DFT results

Within LAK + defect scattering theory, a defect pair of a vacancy and a H interstitial defect (Va_{Al}–H_{i}) in aluminium in Fm-3m is found to have a specific residual resistivity (dilute limit) of 2.30 μΩ cm per at.%.

A defect pair of a vacant Al site and a N interstitial defect (Va_{Al}–N_{i}) in Al3Hf in I4/mmm (vacancy on the 4d Al site, in a hole beside the vacant site, D022 structure) was studied in r2SCAN + defect scattering theory (remark: not checked against measurements), where its direction-averaged residual resistivity per atomic percent in the dilute limit equals 25.9 μΩ cm per at.%, its residual resistivity increase per at.% of defects along [100], dilute limit equals 26.3 μΩ cm per at.% and its specific residual resistivity along the c axis (dilute limit) equals 25.2 μΩ cm per at.%.